{"compound": "amorphous phase of In-Ga-Zn-O with 1:2:1 cation stoichiometry", "system": "O atom (bonded to 2 Ga and 1 Zn at 1.83 to 1.95 Å), no defects, quench #5", "method": "r²SCAN with semicore states", "remark": "such values missed their lab check; a learned potential made the glass", "oxygen-17 quadrupolar coupling C_Q [MHz]": 4.68}
{"compound": "amorphous oxide of In and Ga in the atomic ratio 1:1", "system": "O atom (bonded to 2 In and 2 Ga; 2.35 Å from the defect) at an O vacancy (charge 0; the missing O was bonded to 3 In and 1 Ga; nearest metals Ga at 1.5 Å, In at 2.0 Å, In at 2.4 Å, In at 2.5 Å and Ga at 3.5 Å)", "method": "HSE06 on r²SCAN geometries", "remark": "such values missed their lab check; a learned potential made the glass", "oxygen-17 quadrupolar coupling C_Q [MHz]": 3.56}